Simulation summary

| Crystal | Case | Theory | Remark | Result |
|---|---|---|---|---|
| α-Al2O3(0001) slab with a fluorinated surface holding 10.2 F per nm² | ligand transfer F* + SiCl2(CH3)2 → Cl* + SiFCl(CH3)2, which hands Cl to a top Al atom (originally bonded to 2 O and 2 F), 1.37 nm² supercell | ωB97M-V//r2SCAN+rVV10 | not checked against measurements; the starting site has a lower form | energy of the most strongly bound state found relative to the separated reactants -1.26 eV; energy of the separated products relative to the most strongly bound state found 0.98 eV |
| otherwise bare InN(10-10) | reaction Ga(CH3)2* → GaCH3* + CH3* (decomposition of an adsorbed fragment; the group's CH3 moves to a surface In atom that is three or more bonds from its site, and its Ga atom bonds to a surface N atom that is two bonds from its site) at two bonded surface atoms (In-H and N-Ga(CH3)2), 1.61 nm² supercell | rev-vdW-DF2//r2SCAN+rVV10 | not checked against measurements | reaction energy -0.07 eV; reaction energy to the product at the most stable site found -0.68 eV |
| an As vacancy near the interface of Al2O3 on In0.5Ga0.5As(110) | 7.1 Å into the In0.5Ga0.5As from interface 1, the upper (110) face of In0.5Ga0.5As against Al2O3, at a site bonded to 2 Ga + 2 In | DFT-HSE06 | one site in one model | net spin magnetic moment in charge state -3 0.00 μ_B; minimum Ga-In distance across the vacancy (q = -3) 2.67 angstrom |
| glassy Ga2O3 | O atom (bonded to 3 Ga; 3.06 Å from the defect) at interstitial H (charge -1; as a hydroxyl; nearest metals Ga at 2.4 Å, Ga at 2.4 Å, Ga at 2.6 Å, Ga at 2.6 Å and Ga at 2.6 Å) | DFT-r2SCAN | not checked against measurements; a learned potential made the glass; metals trap two of the electrons; includes a lasting rearrangement of the glass; without the cell's charged background, about 0.2 eV higher per unit of positive charge; with the core hole its sign may differ | initial-state contribution to the O 1s binding energy shift from the average over O atoms in the defect-free film 0.29 eV; initial-state O 1s core-level binding energy shift relative to the same atom in the defect-free structure -0.30 eV |